1. amorphous Si<sub>3</sub>N<sub>4</sub> with 4.3 NH<sub>2</sub> and 4.3 NH per 100 Å² of surface, reaction N-H* + HfCp(NMe2)3 → N-Hf(C5H5)(NMe2)2* + HNMe2 (HfCp(NMe2)3 = (cyclopentadienyl)tris(dimethylamido)hafnium) at a full inhibitor layer of benzotriazole (bound by benzotriazole + NH2* → C6H4N3* + NH3; 3.4 per nm²), less one molecule per cell,, cell footprint 1.16 nm², gas pressure set to 10 Pa: transition-state theory on rev-vdW-DF2//r²SCAN+rVV10 (remark: not checked against measurements; its edge-sharing tetrahedra may be unusually reactive; one patch of a glass that a learned potential made; the slab has a lower form; with estimated vibrations) Arrhenius activation energy of the reaction from the adsorbed state (250 °C) 1.78 eV, log10 of the rate constant of the reaction from the adsorbed state in s⁻¹ (250 °C) -8.1, log10 of the reverse rate constant in s⁻¹ (250 °C) 10.6, log10 of the reaction probability per collision (250 °C) -20.5
2. rutile SnO2 [P42/mnm], N on O's site next to interstitial H, charge +1, spin 1/2, about Cs symmetry, nucleus: N with 3 Sn at 2.10 to 2.13 Å, part of the defect and with the most spin: r²SCAN on HSE06 geometries (remark: a lower, rearranged state exists; in a test radical the isotropic part was over 25% off the all-electron value) isotropic ¹⁴N hyperfine coupling a 59.8 MHz, axial ¹⁴N hyperfine coupling b (A∥ = a + 2b) 41.5 MHz
3. the gas-phase reaction TaCl2 → TaCl + Cl: a collision-limit estimate on r²SCAN-D4//PBE0-D3(BJ) (remark: not checked against measurements; a ground state's spin is unsure; spin-orbit coupling is treated only roughly) log10 of an upper bound on the high-pressure rate constant in s⁻¹ (200 °C) -43.0, log10 of an upper bound on the high-pressure rate constant in s⁻¹ (300 °C) -32.7, log10 of an upper bound on the high-pressure rate constant in s⁻¹ (400 °C) -25.4
4. gaseous ZrCl3(acac), name: (acetylacetonato)trichlorozirconium: PBE0-D3(BJ)//ωB97X-D3(BJ) (remark: not checked against measurements) vertical ionization energy 9.51 eV, adiabatic ionization energy 9.03 eV, vertical electron affinity 1.31 eV, adiabatic electron affinity 1.78 eV, anion vertical detachment energy 2.28 eV
5. Pt3Tl2 [P63/mmc], r2SCAN structure: PBEsol + Boltzmann transport with a constant mean free path (remark: not checked against measurements) transverse orbital magnetoresistance Δρ/ρ (averaged over three axes, with field times mean free path at 100 T nm) 2.6 %, transverse orbital magnetoresistance Δρ/ρ (averaged over three axes, with field times mean free path at 1000 T nm) 87 %, longitudinal orbital magnetoresistance Δρ/ρ (averaged over three axes, with field times mean free path at 100 T nm) 0.68 %, longitudinal orbital magnetoresistance Δρ/ρ (averaged over three axes, with field times mean free path at 1000 T nm) 12 %
6. a-InGaZnO<sub>4</sub> (cooling rate 3 K/ps), O atom (neighbours Ga at 1.81 Å (which has 4 O), Zn at 1.94 Å (5 O), Zn at 1.99 Å (3 O); 2.85 Å from the defect) at an O vacancy (charge 0; the missing O was bonded to 1 In, 1 Ga and 1 Zn; nearest metals In at 1.7 Å, Zn at 2.0 Å, Ga at 2.1 Å, Zn at 2.8 Å and Ga at 3.1 Å): DFT (r2SCAN) (remark: not checked against measurements; a learned potential made the glass; it may ionize in a larger cell; with the core hole its sign may differ) initial-state O 1s binding-energy shift (relative to its element's mean in the defect-free film) -0.33 eV, initial-state O 1s binding-energy shift (relative to the same atom without the defect) -0.62 eV
7. β-SiC, substitutional Er on the Si site (ErSi), net charge -1 e: DFT (PBEsol) (remark: from a small supercell, whose images affect the defect strongly) on-site force constant of Er (in any direction) 22.8 eV/Å²
8. amorphous In-Ga-Zn oxide (In:Ga:Zn = 3:1:1), O atom (bonded to 3 In and 1 Ga; to 2 In and 1 Ga without the defect; 2.85 Å from the defect) at an O vacancy (charge 0; the missing O was bonded to 3 In and 1 Ga; nearest metals In at 2.1 Å, In at 2.1 Å, Ga at 2.2 Å, In at 2.4 Å and In at 2.6 Å): HSE06 on r²SCAN geometries (remark: such values missed their lab check; a learned potential made the glass; it may ionize in a larger cell) quadrupole coupling C_Q of ¹⁷O 2.03 MHz
9. interstitial O at the coincidence interface of RhAl(110) with O-terminated α-quartz SiO2(0001), minimum-energy site, areal solute density 1/1.25 nm⁻², commensurate 10:6 surface cells, θ = 0°, ε(SiO<sub>2</sub>) = 0.9%, -1.1%: DFT (r2SCAN) (remark: an idealized interface, with no sites tried inside the SiO2; the partner has distorted) shortest O-Al distance from the solute 1.77 Å, shortest O-Rh distance from the solute 2.25 Å, Bader charge of the O solute -1.49 e, Voronoi volume of the O solute 13.1 Å³
10. intact Al–O bond near the amorphous HfO<sub>2</sub>/amorphous Al<sub>2</sub>O<sub>3</sub> interface, 0.3 Å into the amorphous Al2O3 from interface 2, total charge 0, reaction: Al-O + H2O → Al-OH + H-O: HSE06 + transition-state theory with a kT/h prefactor (remark: one path at one site in one model; not checked against measurements) log10 of the zero-point-corrected forward rate per second (at 125 °C) 4.4, log10 of the zero-point-corrected forward rate per second (at 400 °C) 8.1
11. CH3 adsorbed on Ru(0001), with a quarter layer of O in hcp hollows (2×2), coverage 0.99 per nm², intact: r²SCAN+rVV10 shortest bond from adsorbate C to surface Ru 2.29 Å, shortest bond from adsorbate H to surface Ru 2.00 Å, largest change in C-H bond length on adsorption 0.061 Å
12. BaRhGe<sub>3</sub> [I4mm], geometry optimized at the r²SCAN level: HSE06 + Boltzmann transport with a constant mean free path (remark: not checked against measurements) transverse orbital magnetoresistance Δρ/ρ (averaged over three axes, with field times mean free path at 100 T nm) 0.86 %, transverse orbital magnetoresistance Δρ/ρ (averaged over three axes, with field times mean free path at 1000 T nm) 26 %, longitudinal orbital magnetoresistance Δρ/ρ (averaged over three axes, with field times mean free path at 100 T nm) 0.27 %, longitudinal orbital magnetoresistance Δρ/ρ (averaged over three axes, with field times mean free path at 1000 T nm) 8.6 %
13. WP<sub>2</sub> [Cmc2<sub>1</sub>], r2SCAN-relaxed structure, a < c < b: r²SCAN + Boltzmann transport with a constant mean free path (remark: this method missed its lab check; a component's sign depends on the scattering that is assumed; so anisotropic that a polycrystal's value can lie far from the mean) ordinary weak-field Hall coefficient at 295 K (negative if electron-like) (field along a) -6.11 ×10⁻¹⁰ m³/C, ordinary weak-field Hall coefficient at 295 K (negative if electron-like) (field along b) 4.32 ×10⁻¹⁰ m³/C, ordinary weak-field Hall coefficient at 295 K (negative if electron-like) (field along c) -18.4 ×10⁻¹⁰ m³/C, ordinary weak-field Hall coefficient at 295 K (negative if electron-like) (averaged over directions) -6.73 ×10⁻¹⁰ m³/C
14. tetragonal P42/nmc Hf<sub>0.75</sub>Zr<sub>0.25</sub>O<sub>2</sub>, cell and ions relaxed to zero stress, single Hf<sub>24</sub>Zr<sub>8</sub>O<sub>64</sub> SQS cell: hybrid DFT (HSE06) theoretical band gap 6.12 eV
15. Ga-O bond cleavage by HCl in aqueous solution in Ga(OH)<sub>2</sub>(H<sub>2</sub>O)-OSn(OH)<sub>3</sub> (a cluster model for In, Ga, Zn or Sn oxides such as IGZO or ITO), reactants plus 3 explicit H2O, preformed etchant complex conc. 1 M, incoming group attaches to the metal first: ωB97M-V/C-PCM//B3LYP-D4 (remark: this method missed its lab check; the vibrations don't confirm a saddle; the metal has fewer neighbors than in many solids, so may react far more easily than its film; the metal may hold too few waters; ωB97M-V's barriers on metals are below measured ones; forms with a further bridge, which can be much lower, were left out) Gibbs energy barrier at 25 °C (largest rise from the reactants or any minimum reached first) 20.0 kJ/mol, log10 of the Eyring rate per bond in s⁻¹ (25 °C, 1 mol/L of preassociated etchant) 9.3
16. gaseous Si(NMe2)3(NSi2H6), NSi2H6: disilylamido: PBE0-D3(BJ) shortest Si-N distance (centre to ligand) 1.716 Å, longest Si-N distance (centre to ligand) 1.737 Å, intrinsic atomic orbital charge on the central Si 1.49 e, Bader charge on the central Si 3.16 e